compound & symmetry & system & method & remark & result \\
\hline
cubic BP & - & F$_\text{P}$, charge state +1, 1 unpaired electron, off-center F, free-carrier scattering neglected, defect concentration 1×10²⁰ cm⁻³ & r2SCAN + T-matrix and Boltzmann transport & this method missed its lab check on dopants that give free carriers; leaves out scattering by the defect's spin or reorientation & phonon thermal conductivity at 300 K with the defect's mass mismatch but unchanged force constants 408 W/m·K; lattice thermal conductivity κ$_L$ at 300 K including only the force-constant perturbation of the defect 125 W/m·K \\
3C-SiC & F-43m & - & r2SCAN + Boltzmann transport (3- and 4-phonon and isotope scattering) & only informally compared with measurements & lattice thermal conductivity (T = 300 K, boundary mean free path Λ$_b$ = 20 nm) 37.9 W/m·K; lattice thermal conductivity (T = 300 K, boundary mean free path Λ$_b$ = 100 nm) 114 W/m·K; lattice thermal conductivity (T = 300 K, boundary mean free path Λ$_b$ = 1000 nm) 281 W/m·K \\
GaAs & - & Si$_\text{As}$, q = -1, defect density 1×10²⁰ cm⁻³, without phonon-carrier scattering & HSE06 (partly with r2SCAN force constants) + T-matrix and Boltzmann transport & the same calculation in r2SCAN missed its lab check on dopants that give free carriers; the defect's scattering is probably a little low & lattice thermal conductivity (T = 300 K, boundary mean free path Λ$_b$ = 20 nm) 6.76 W/m·K; lattice thermal conductivity (T = 300 K, boundary mean free path Λ$_b$ = 100 nm) 14.8 W/m·K; lattice thermal conductivity (T = 300 K, boundary mean free path Λ$_b$ = 1000 nm) 27.8 W/m·K \\
β-Ga$_2$O$_3$ & C2/m & Sn$_\text{Ga}$, octahedrally coordinated Ga site, q = +1, defect density 1e20 cm⁻³, without phonon-carrier scattering, orientation-averaged & HSE06 (partly with r2SCAN force constants) + T-matrix and Boltzmann transport & the same calculation in r2SCAN missed its lab check on dopants that give free carriers & phonon thermal conductivity at 300 K with the defect's mass mismatch but unchanged force constants 15.6 W/m·K \\
ZnO & - & Ga$_\text{Zn}$, direction-averaged, q = +1, n$_{def}$ = 1e20 cm⁻³, carrier-phonon scattering not included & HSE06 (partly with r2SCAN force constants) + T-matrix and Boltzmann transport & the same calculation in r2SCAN missed its lab check on dopants that give free carriers; the defect's scattering is probably a little low & lattice thermal conductivity κ$_L$ at 300 K including only the force-constant perturbation of the defect 49.8 W/m·K \\
MgO & - & C$_\text{O}$, q = -2, defect density 1×10²⁰ cm⁻³, without phonon-carrier scattering & r2SCAN + T-matrix and Boltzmann transport & this method missed its lab check on dopants that give free carriers; the defect's scattering is probably a little low & lattice thermal conductivity (T = 300 K, boundary mean free path Λ$_b$ = 20 nm) 16.8 W/m·K; lattice thermal conductivity (T = 300 K, boundary mean free path Λ$_b$ = 100 nm) 27.2 W/m·K; lattice thermal conductivity (T = 300 K, boundary mean free path Λ$_b$ = 1000 nm) 37.4 W/m·K \\
AlN & - & Ru$_\text{Al}$, charge state +1, free-carrier scattering neglected, directionally averaged & PBEsol (partly with r2SCAN force constants) + T-matrix and Boltzmann transport & the same calculation in r2SCAN missed its lab check on dopants that give free carriers; the defect's scattering is probably a little low; from a small supercell, whose images affect the defect strongly & lattice thermal conductivity κ$_L$ (300 K, 1e17 defects/cm³) 311 W/m·K; lattice thermal conductivity at 300 K for a defect concentration of 1 × 10¹⁸ cm⁻³ 298 W/m·K; lattice heat conductivity for 1 × 10¹⁹ defects per cubic centimeter at 300 K 239 W/m·K; lattice heat conductivity for 1 × 10²⁰ defects per cubic centimetre at 300 K 117 W/m·K; lattice thermal conductivity at 300 K for a defect concentration of 1 × 10²¹ cm⁻³ 34.8 W/m·K \\
bixbyite In$_2$O$_3$ & Ia-3 & K$_\text{In}$, 1 × 10²⁰ cm⁻³ defects in the -2 charge state on S$_6$ indium sites, excluding phonon scattering by free carriers & PBEsol (partly with r2SCAN force constants) + T-matrix and Boltzmann transport & the same calculation in r2SCAN missed its lab check on dopants that give free carriers; the defect's scattering is probably a little low; rough, as an atom is too loosely held to be harmonic & lattice thermal conductivity (T = 300 K, boundary mean free path Λ$_b$ = 20 nm) 3.33 W/m·K; lattice thermal conductivity (T = 300 K, boundary mean free path Λ$_b$ = 100 nm) 5.40 W/m·K; lattice thermal conductivity (T = 300 K, boundary mean free path Λ$_b$ = 1000 nm) 8.96 W/m·K \\